Calculated properties

The migration of a substitutional Ni impurity atom into a neighboring V_Ru in Ru (space group P6₃/mmc, #194) (jump distance 2.7 Å, fractional displacement (1, 1, 0)) was studied in DFT (r2SCAN) (remark: not checked against measurements), where its activation barrier for the jump equals 1.51 eV.

An In atom (bonded to 5 O; 3.24 Å from the defect) at interstitial H (charge -1; as H on metal; nearest metals Ga at 1.8 Å, In at 2.0 Å, Zn at 2.3 Å, Ga at 2.9 Å and In at 3.2 Å) in amorphous InGaZnO₄ (a-InGaZnO₄) was studied in DFT (r2SCAN) (remark: such values missed their lab check, which had only other elements; a learned potential made the glass; usually not the lowest form at this charge; includes a lasting rearrangement of the glass), where its ¹¹⁵In C_Q equals 200 MHz and its electric field gradient asymmetry parameter equals 0.33.

gaseous InH2(AsH3) (name: (arsine)dihydridoindium) was studied in B2GP-PLYP-D3(BJ)//ωB97X-D3(BJ) (remark: not checked against measurements), where its VIE equals 6.70 eV, its first adiabatic ionization energy equals 5.82 eV, its VEA equals 0.71 eV, its adiabatic electron affinity Eea equals 1.27 eV and its VDE (anion) equals 1.78 eV.

WZ GaN(0001) between Ti-terminated TiB₂(0001) plates with no voltage across them (8 cation layers thick, AlB₂-type TiB₂ strained to match the film, single domain with abrupt interfaces, layers numbered along the polarization direction) was studied in r2SCAN+rVV10 (remark: not checked against measurements; the electrode is strained by up to 5.2%), where its out-of-plane polar cation–anion displacement δz in cation plane 1 equals 0.63 Å, its out-of-plane polar cation–anion displacement δz in cation plane 2 equals 0.65 Å, its out-of-plane polar cation–anion displacement δz in cation plane 3 equals 0.65 Å, its out-of-plane polar cation–anion displacement δz in cation plane 4 equals 0.65 Å, its out-of-plane polar cation–anion displacement δz in cation plane 5 equals 0.65 Å and its out-of-plane polar cation–anion displacement δz in cation plane 6 equals 0.65 Å.

the aqueous cleavage of the Si-Si bond of SiH2(SiH3)-SiH3 (a cluster model of silicon) by NH3 (3 further explicit waters, etchant at 1 mol/L, direct path with no adduct) was studied in PBE0-D3(BJ)/SMD//B3LYP-D4 (remark: this method missed its lab check), where its Gibbs free energy barrier at 25 °C (largest rise from the reactants or any preceding minimum) equals 145.7 kJ/mol and its log10(k_Eyring/s⁻¹) per bond at 25 °C with 1 mol/L etchant equals -12.7.

Within harmonic transition-state theory on RPBE//rev-vdW-DF2, the elementary step HCHO* → HCO* + H* at the N/Ti-terminated (100) surface of TiN is found to have a lg(k_fwd/s⁻¹) at 200 °C of -0.3, a lg(k_fwd/s⁻¹) at 300 °C of 2.1, a lg(k_fwd/s⁻¹) at 400 °C of 3.7, a log10 of the reverse reaction rate per site in s⁻¹ at unit coverages and 300 °C of 11.2 and a log10 of the reaction probability per gas-surface collision at 300 °C of -9.5.

Within PBEsol on HSE06 geometries, Ga_Si–Ga_Si in diamond cubic Si (charge -1, spin 1/2, about D3d symmetry, nucleus: Si with 4 Si at 2.36 Å, 6.54 Å from the atom with the most spin, mean of 6 alike) is found to have an atomic spin population (Voronoi partitioning) of 0.003 electrons.

ZnF/Mo(110) was studied in RPBE//rev-vdW-DF2 (remark: the same calculation in rev-vdW-DF2 missed its lab check; some starts fell apart, so it may be short-lived), where its formation energy E_f with respect to solid zinc and gaseous HF and H₂ equals -1.07 eV.

the gas-phase reaction Zr(NMe2)4(PMe3) → Zr(NMe2)4 + PMe3 was studied in ωB97M-V//PBE0-D3(BJ) (remark: not checked against measurements), where its bond dissociation energy at 298 K (as an enthalpy) equals 49.7 kJ/mol, its reaction Gibbs free energy at 298 K and 1 bar equals -3 kJ/mol, its reaction Gibbs free energy at 500 K and 1 bar equals -40 kJ/mol and its reaction Gibbs free energy at 700 K and 1 bar equals -76 kJ/mol.

Within transition-state theory on HSE06-D3(BJ)//r2SCAN+rVV10, the reaction [C2H3O2]* + Ru(EtCp)2 → EtCp* + [C2H3O2]Ru(EtCp)* (Ru(EtCp)2 = bis(ethylcyclopentadienyl)ruthenium) at a full inhibitor layer of acetic acid (bound by AcOH + OH* → C2H3O2* + H2O; 6.7 per nm²), less one molecule per cell, on amorphous HfO2 with 6.7 OH per nm² (1.19 nm² cell, gas at 10 Pa) (remark: not checked against measurements; from a constrained structure, not a true saddle; one patch of a glass that a learned potential made; with estimated vibrations) is found to have a lg(k/s⁻¹) for the reaction starting from the adsorbed state, 250 °C of -34.3.

a pair of neutral Ne and Fe atoms in vacuum (lowest potential curve found, separated-atom asymptote set to zero) was studied in scalar-relativistic Hartree-Fock (remark: not checked against measurements), where its E_int at R = 0.15 Å equals 9019.4 eV, its E_int at R = 0.2 Å equals 5122.9 eV, its E_int at R = 0.25 Å equals 3199.3 eV, its E_int at R = 0.3 Å equals 2154.8 eV, its E_int at R = 0.35 Å equals 1503.2 eV and its E_int at R = 0.4 Å equals 1032.0 eV.

One He atom in amorphous SiO2 (at one cell's lowest site, centred 3.05 Å from the nearest atom of the undisturbed glass, closest contact He to O 3.06 Å) was studied in r2SCAN+rVV10 (remark: not checked against measurements; a learned potential made the glass), where its incorporation energy E_inc (free-gas reference, negative means bound) equals -0.04 eV and its ZPE correction to E_sol equals 0.02 eV.

the gas-phase reaction Sc(N(CH3)2)3 → Sc(N(CH3)2)2(CH3N) + CH3 was studied in rev-vdW-DF2//PBE0-D3(BJ) (remark: not checked against measurements), where its reaction enthalpy at 298 K equals 330.3 kJ/mol.

Within ωB97M-V//ωB97X-D3(BJ), the gas-phase dissociation SH(OiPr)⁻ → S(OiPr) + H⁻ (remark: not checked against measurements) is found to have a D(0 K) of 2.70 eV.

Within r2SCAN+rVV10, the etch step (*N)2(*NH)ZrF + HF(g) → (*N)2ZrF2···*NH2 (HF adding across the Zr-N back bond (to *NH); Zr in place of the reacting Si atom; the site also has a dative bond to *NH) on β-Si3N4(0001) with 6.0 NH2 and 6.0 NH per nm² (1.50 nm² cell) is found to have a product Zr-F bond length (new bond) of 2.01 Å and a product N-H bond length (new bond) of 1.03 Å.

the reaction Ti(CH3)2Cp2* → Ti(CH3)Cp2* + CH3* on Si-terminated C54-TiSi2(111) precovered with 8.8 Si per nm² (in-plane cell area 1.82 nm²) was studied in RPBE//rev-vdW-DF2 (remark: the search may have missed a lower arrangement of the layer), where its ETS relative to the gas-phase reactant equals 0.42 eV and its ΔETS relative to the clean surface (gas-phase reference for both) equals -0.08 eV.

Within LDA on rescaled PBEsol geometries, the ledge along [010] on the (100)-oriented surface of Rh (space group Fm3̄m, #225) (non-reconstructed (401) vicinal slab, 1 ML step height, 7.5 Å terrace width) (remark: such dipoles came out smaller than the few measured ones) is found to have an electric dipole moment of one repeat length of step (positive for work function change ΔΦ < 0) of 0.222 D.

Within LAK on r2SCAN geometries, an In atom (neighbours O at 2.10, 2.12, 2.14, 2.17 and 2.23 Å; nearest metal Ga at 3.15 Å; 2.13 Å from the defect) at an O vacancy (charge +1; the missing O was bonded to 1 In and 2 Ga; nearest metals Ga at 1.7 Å, In at 2.1 Å, Ga at 2.3 Å, Ga at 3.2 Å and Ga at 3.7 Å) in amorphous phase of In-Ga-Zn-O with 2:3:1 cation stoichiometry (remark: a learned potential made the glass; this form is never the stable one in HSE06) is found to have a s-projected atomic spin population (PAW sphere) of 0.011 electrons, a np↑ − np↓ within the atomic PAW sphere of 0.014 electrons and a d component of the site-projected spin magnetisation (PAW sphere) of 0.009 electrons.

the aqueous cleavage of the B-O bond of [B(OH)F2-OSiH3]⁻ (a cluster model of borosilicate glass) by F⁻ (extra explicit waters: 3, etchant: 1 M, mechanism: direct (no adduct), path: alternative to the lowest found) was studied in PBE0-D3(BJ)/SMD//B3LYP-D4 (remark: this method missed its lab check; continuum solvation is poor at so high a charge), where its Gibbs free energy barrier at 25 °C (largest rise from the reactants or any preceding minimum) equals 152.6 kJ/mol.

D024 ZrPd₃ (space group P6₃/mmc, #194) (crystal structure from r2SCAN) was studied in DFT (r2SCAN), where its ballistic conductance per unit area across the (0001) plane equals 0.285 ×10¹⁵ S/m², its ballistic conductance per unit area across the (101̄0) plane equals 0.201 ×10¹⁵ S/m², its ballistic conductance per unit area across the (112̄0) plane equals 0.198 ×10¹⁵ S/m² and its ballistic conductance per unit area across the (101̄1) plane equals 0.211 ×10¹⁵ S/m².

The reaction Al* + F* + HCOOH(g) → Al(HCOO)* + HF(g) at a top Al atom (originally bonded to 5 F) on amorphous AlF3 (1.39 nm² cell) was studied in ωB97M-V//r2SCAN+rVV10 (remark: not checked against measurements; one site of one small amorphous model), where its reaction energy for uptake of the ligand equals -0.43 eV.

Within HISS, Hᵢ in HfZrO₄ (space group Pc, #7) (M_tot = 1 μ_B at q = 0, M_tot = 0 μ_B at q = -1) (remark: one charge is never the lowest (negative U); a lower electronic state was found; such values missed their lab check) is found to have an E_opt (vertical), electron photoionization to the conduction band from charge -1 of 5.42 eV.

The reaction P-O + H2O → P-OH + H-O of one molecule with one P-O bond in B/P co-doped amorphous silica (3 B and 2 P per 14 Si, Si₂₈B₆P₄O₇₅ supercell) (single site chosen for a low-energy product: bond length 1.58 Å, P under attack bound to 4 O, departing O bound to 1 P and 1 Si with a bond angle of 122°) was studied in rev-vdW-DF2 on r2SCAN+rVV10 geometries (remark: the same calculation in r2SCAN+rVV10 missed its lab check on reaction energies; the glass is a bond-switching model; other bonds change too), where its ΔE_rxn (vs. free molecule + empty glass, negative = favourable) equals -0.67 eV.

Within RPBE//rev-vdW-DF2, the reaction Ta(NH3)* → Ta* + NH3* on N-terminated ε-TaN(10-11) is found to have a reaction barrier measured from the adsorbed reactant of 1.24 eV.

Within hybrid DFT (HSE06), an O vacancy in amorphous In-Ga-Zn oxide (In:Ga:Zn = 2:1:2) (mean over samples, Fermi level at the conduction band minimum, against ½O2) (remark: a learned potential made the glass; not checked against measurements) is found to have a ΔEf of the most stable configuration among the sites, q = +2 of 1.73 eV and a ΔEf of the most stable configuration among the sites, q = 0 of 2.29 eV.

the gas-phase reaction PH2(OiPr) → PH2 + OiPr was studied in a collision-limit estimate on ωB97M(2)//PBE0-D3(BJ) (remark: not checked against measurements), where its log10(k∞,max/s⁻¹) at 200 °C equals -19.0, its log10(k∞,max/s⁻¹) at 300 °C equals -12.4 and its log10(k∞,max/s⁻¹) at 400 °C equals -7.8.

bulk hexagonal (wurtzite) Al₀.₇₅Sc₀.₂₅N (ordered alloy with zigzag chains of the rarer cation, stress-free) was studied in HSE06 on r2SCAN+rVV10 geometries (remark: not checked against measurements), where its calculated bandgap energy equals 5.0 eV.

Ti at the Σ9 (114)[11̄0] symmetric tilt grain boundary in fcc Cu (0.92 solutes per nm² of boundary) was studied in DFT (PBEsol) (remark: the same calculation in r2SCAN missed its lab check; a lower structure may exist), where its min. E_seg, E(most stable segregation site) − E(most stable site in bulk Cu) equals -0.41 eV.

Within hybrid DFT (HSE06), W on Al's site in zinc-blende AlAs (space group F-43m) (with the pure elements as reservoirs) (remark: a hybrid suits this metal reservoir poorly; not checked against measurements) is found to have an energy of defect formation with the Fermi level at the gap centre of 4.01 eV, a thermodynamically stable charge state at EF = E_VBM + Eg/2 of 1 e, an energy of formation for net charge +1 with the electron chemical potential at the VBM of 2.96 eV, an energy of formation for net charge 0 with the electron chemical potential at the VBM of 4.31 eV and an energy of formation for net charge -1 with the electron chemical potential at the VBM of 6.22 eV.

Within scalar-relativistic r2SCAN, a pair of neutral B and Cu atoms in vacuum (lowest-lying state found, unrestricted orbitals) is found to have a Nα − Nβ at R = 0.8 Å of 2, a Nα − Nβ at R = 0.9 Å of 2, a Nα − Nβ at R = 1 Å of 2, a Nα − Nβ at R = 1.1 Å of 2, a Nα − Nβ at R = 1.2 Å of 2 and a Nα − Nβ at R = 1.3 Å of 2.

An ordered monolayer of the thiol C12H10S (R-SH → RS* + ½ H2, R = biphenyl-4-yl) on (111) face of bare gold (areal density 3.43 nm⁻², 1-molecule supercell) was studied in r2SCAN+rVV10 on rev-vdW-DF2 geometries (remark: this kind of calculation missed its lab check; without the metal adatoms that real thiolates bind; such changes were mostly too negative; without the herringbone reconstruction), where its WF shift vs. uncoated substrate equals -1.12 eV.

Within DFT (r2SCAN), Cu-segregated Mo(110)/TiN(001) coincidence interface (site of lowest segregation energy, one solute atom per 0.84 nm², near-coincidence match of 12:10 surface cells, in-plane rotation 26.2°, misfit accommodated by straining TiN -1.9% and -4.1%) (remark: an idealized interface, with no sites tried inside the TiN) is found to have a minimum Cu-Mo distance from the solute of 2.47 Å, a minimum Cu-Ti distance from the solute of 2.54 Å, a minimum Cu-N distance from the solute of 3.35 Å, a Q_Bader(Cu solute) of -0.90 e and a volume of the Voronoi polyhedron around the Cu solute of 13.3 Å^3.